DFT results

- zero-bias junction of FE Hf0.5Zr0.5O2(001) (Pca2_1) with Ti-terminated TiN(111) on both sides, 8 cation planes thick, ordered alloy, rock-salt TiN strained to fit the film, abrupt single-domain model, polarization counted from cubic fluorite, with Ta in place of all the outermost cations and 1/2 O added for each outermost cation at its top interface, polarized toward the top interface, at the interface that the polarization points toward: r2SCAN+rVV10 (remark: not checked against measurements) 2D density of O(film)···Ti(electrode) close contacts 21.5 per nm², shortest distance from a film oxygen atom to an electrode titanium atom 1.99 Å, mean contact distance d(O_film–Ti_electrode) 2.15 Å, 2D density of Ta(film)···Ti(electrode) close contacts 26.5 per nm², shortest distance from a film tantalum atom to an electrode titanium atom 2.67 Å, mean contact distance d(Ta_film–Ti_electrode) 3.12 Å
- shorted capacitor of polar (Pca21) Hf0.5Zr0.5O2 (001) on Ti-ended TiN(111) and under Al(111), 8 cation planes thick, ordered alloy, rock-salt TiN and fcc Al strained to fit the film, abrupt single-domain model, polarization counted from cubic fluorite, polarized toward the top interface, at the interface that the polarization points away from: r2SCAN+rVV10 (remark: not checked against measurements; the top electrode is strained by up to 6.9%; an electrode reconstructed) 2D density of O(film)···Ti(electrode) close contacts 22.7 per nm², shortest distance from a film oxygen atom to an electrode titanium atom 2.07 Å, mean contact distance d(O_film–Ti_electrode) 2.15 Å, 2D density of Zr(film)···Ti(electrode) close contacts 12.6 per nm², shortest distance from a film zirconium atom to an electrode titanium atom 2.94 Å, mean contact distance d(Zr_film–Ti_electrode) 3.43 Å